Calculated properties

r2SCAN+rVV10 gives BeB$_2$C$_2$ [Pmmn, #59] a magnetization M of 0.00 μB per atom.

r²SCAN gives RaOs$_2$O$_6$ [P-1, #2] a density ρ of 10.00 g/cm^3 and a cohesive energy E$_c$ of 5.52 eV atom⁻¹.

r2SCAN+U predicts that ZnInMoO4 [Imma] has an E$_{form}$ of -1.85 eV atom⁻¹.

r²SCAN predicts that a (20-1)-oriented Zr$_4$IrSi$_4$ surface [C2/m, #12] has a workfunction of 3.30 eV.

r²SCAN predicts that NaRaP [P-62m, #189] has a density ρ of 5.08 g/cm^3, a signed distance to the hull of all other phases (positive above) of -57 meV/atom and a cohesive energy E$_c$ of 2.84 eV atom⁻¹.

r2SCAN+rVV10 predicts that SnMoSe5 [P1] has a cell volume per atom of 26.4 Å^3/atom.

r²SCAN predicts that Sr2Al2TiO7 [P-421m] has a calculated band gap of 4.19 eV.

r2SCAN+rVV10 gives MoS [Pm] an E$_{form}$ of -0.70 eV atom⁻¹.